{"compound": "PF3", "space_group": "Ama2", "system": "at 0.5 GPa", "method": "r2SCAN+D3(BJ)-ATM", "computed band gap [eV]": 6.15}
{"compound": "Rb2GeSeTe", "space_group": "P21/m", "system": "on the lattice of K2GeSeTe", "method": "TASK", "computed band gap [eV]": 1.49}